DFT results

[r²SCAN ΔSCF on r²SCAN+rVV10 geometries] amorphous SiO₂ with 4.1 F atoms/nm², surface O atom (bonded to Si, and to Al of the adsorbate; 0.4 Å below the adsorbate-free surface's top heavy atom) beside reacted AlMe3 (split into C2H6Al (on F and O) and CH3 (on Si)), adsorption density 0.69 nm⁻² (remark: its lab check passed, but had no case like this; one small patch, and a learned potential made the glass; the surface is metastable, as it has a lower form; other products may be lower): O 1s core-level binding energy (CLBE, from the surface's pre-adsorption vacuum level, aligned to one measured peak) = 537.64 eV, O 1s BE shift from the substrate signal = -1.16 eV, initial-state contribution to the O 1s core-level shift relative to the substrate peak = -1.21 eV, final-state (screening) contribution to the O 1s binding energy shift from the substrate line = 0.05 eV
[PBEsol ΔSCF on r²SCAN+rVV10 geometries] OH-terminated amorphous HfO₂ (6.7 OH nm⁻²), O atom (bonded to C, and to Hf of the surface) of intact adsorbed EtCOOH, adsorption density 0.84 nm⁻² (remark: its lab check passed, but had no case like this; one small patch, and a learned potential made the glass): O 1s core-level binding energy (CLBE, from the surface's pre-adsorption vacuum level, aligned to one measured peak) = 537.28 eV, O 1s BE shift from the substrate signal = 2.76 eV